First-principles data

compound, space group, case, method, remark, A_iso(⁷⁵As) [MHz], ⁷⁵As anisotropic hyperfine constant b (A∥ = a + 2b) [MHz]
zinc-blende GaAs, F-43m, "Ta on Ga's site, charge +1, spin 1/2, about D2d symmetry, nucleus: As with 3 Ga at 2.48 to 2.50 Å and 1 Ta at 2.50 Å, 2.5 Å from the atom with the most spin, mean of 4 alike", DD-PBE0 on HSE06 geometries, the isotropic part lacks core polarization, -36.2, -2.94